Calculated properties

tetragonal FeHf$_{2}$MnRu$_{4}$ (I4/mmm), fixed Ta$_{2}$MnFeRu$_{4}$ cell | DFT (PBEsol) (remark: without LO-TO splitting) | top optical phonon 263 cm-1
CrRu2Ga (Fm-3m) | r2SCAN meta-GGA (remark: doubtful; without LO-TO splitting) | top optical phonon 232 cm-1
orthorhombic InV$_{3}$ (Cmmm) | DFT (PBEsol) (remark: without LO-TO splitting) | top optical phonon 289 cm-1
BaB2SnO6 (R-3), -1.5% biaxial strain in the (0001) plane, other dimensions held | r2SCAN meta-GGA (remark: without LO-TO splitting) | top optical phonon 1270 cm-1
PtPdAg4 (Pmmm) | HSE06 hybrid DFT (remark: without LO-TO splitting) | top optical phonon 175 cm-1
tetragonal Bi$_{2}$Cu$_{2}$O$_{2}$SSe (P4mm) | HSE06+D3(BJ) (remark: without LO-TO splitting) | top optical phonon 460 cm-1
monoclinic Cd$_{2}$O$_{8}$Sn$_{3}$ (C2/m), under 4.5 GPa pressure | r2SCAN meta-GGA (remark: without LO-TO splitting) | top optical phonon 667 cm-1
orthorhombic NbRu$_{3}$Ta (Cmcm) | PET-MAD-S 1.6 (machine-learned potential) (remark: without LO-TO splitting) | top optical phonon 255 cm-1